compound	space group	case	functional	Tc at 0.1 e/atom electron doping (r2SCAN) [K]	superconducting critical temperature Tc at an electron doping of 0.1 per atom (anisotropic theory, r2SCAN) [K]	electron-phonon coupling strength calculated with r2SCAN for 0.1 added electrons per atom	Allen-Dynes logarithmic average frequency ωln for n-type doping of 0.1 carriers per atom, calculated with r2SCAN [meV]
BaP3	C2/m	carriers: electrons, per-atom: 0.1	r2SCAN meta-GGA	20.8	21.4	1.38	15.5